Calculated properties

We ran r²SCAN on IrNb$_2$Pd (P4/mmm, No. 123) and found that its size of the Pd NMR quadrupolar coupling C$_Q$ is 16.2 MHz and its max. NQR freq. (Pd) is 4.85 MHz.